Computed values

Crystal; Functional; Remark; one-step enthalpy of the transition state relative to the reactants at 298 K [kJ mol⁻¹]; ΔS^‡ for one step at 298 K, 1 bar [J/(mol K)]
gas-phase reaction La(iBu)3 → LaH(iBu)2 + Me2C=CH2; PBE0-D3(BJ); "not checked against measurements; the saddle lies below the separated products"; 72.9; 6